First-principles data

At the DFT (PBEsol) level, AuRhTa (space group I4mm) ((001) in-plane biaxial strain of -1.2%) shows a volume of 15.8 Å³ per atom. At the DFT-LDA level, ZrSnSe2Te2 (space group P-3m1) (remark: doubtful: it includes the strain energy of another functional's geometry) shows a formation energy of -0.67 eV per atom. At the DFT (r2SCAN) level, Br6CsI (space group P-1) (initial space group P-1) shows a formation energy of -0.76 eV per atom. At the PBEsol+SOC level, Al2C2Cr3Nb (space group P3m1) ((0001)-plane biaxial strain: -3%, cell clamped out of plane) (remark: doubtful: the average over energy may be far from the value at the Fermi level itself, and can even change the other way) shows a density of states within about 0.2 eV of the Fermi level of 0.654 states/eV per atom. According to rSCAN, F3HLi4 (space group Pm-3m) has an electron effective mass of 1.22 electron masses. At the PET-OMat-S (machine-learned potential) level, CoFePt2 (space group Pmmm) shows a bulk modulus of 68 GPa. According to DFT (r2SCAN), Au2CdGeTe4 (space group Amm2) has a density of states within about 0.4 eV of the Fermi level of 0.390 states/eV per atom and an energy relative to the I-42m order of 44.66 meV/atom. According to rVV10, MoNb2S8W (space group Pmm2) has a volume of 19.3 Å³ per atom. According to WC, Sr2CoWO6 (strontium cobalt tungstate) (space group Fm-3m) has a magnetic moment of 0.30 μB per atom. At the revTPSS level, Fe2RuTa (space group P4/mmm) shows a formation energy of -0.06 eV per atom. According to hybrid DFT (HSE06), Al2MoRh3 (space group P4/mmm) (uniaxial strain ∥ [001]: -1.5%) has a volume of 13.3 Å³ per atom. According to rev-vdW-DF2, Hf4O4TeS3 (space group I4mm) (I4mm order with 57% unlike pairs) has a calculated band gap of 1.29 eV.